Computed values

PBEsol run on polar orthorhombic (Pca21) ZrO2 with Al on 6.25% of the cation sites and F on 3.12% of the anion sites, stress-free, one quasi-random Zr30Al2O62F2 cell, single domain, axis 1 the long one and 3 along the polarization as counted from fluorite (remark: not checked against measurements) finished: elastic constant C44 = 64 GPa, elastic constant C55 = 60 GPa, elastic constant C66 = 102 GPa